DFT results

When orthorhombic PbHfO3 (lead hafnate) in #62 is calculated with WC, the energy relative to the Pm-3m structure is -24.63 meV/atom.